First-principles data

We ran DFT-PBEsol on Ti4V3N7 [C2/m] and found that its computed Eg is 0.00 eV. We ran HSE06@PBE on AgLiCl2 [R-3m] (+1% uniaxial strain along [0001]) and found that its computed Eg is 4.13 eV.